a substrate-free HfO2 film 6 cation layers thick, cut parallel to the (001) plane of the monoclinic P21/c crystal (Sm-doped on Hf sites in a 2×1 cell, 2 Sm and 1 O vacancy per 53 Å² cell, bare, dopants in the outermost cation layer) was studied in r2SCAN+rVV10 (remark: this method missed its lab check; includes a lasting rearrangement of the host; the doped film is only metastable with the dopants in the middle), where its segregation energy relative to the film centre, negative if favourable equals -1.402 eV per Sm. Within one-shot HSE06 on r2SCAN+rVV10 orbitals and geometries, free-standing TiO2 in the rutile structure (P42/mnm, (110) slab, thickness = 6 cation layers) (2x1 cell, bare film, Sm-doped at 2 Ti sites with 1 O vacancy, cell area 38 Å², dopants in the 2nd cation layer) (remark: the same calculation in r2SCAN+rVV10 missed its lab check) is found to have a segregation energy relative to the film centre, negative if favourable of -0.270 eV per Sm.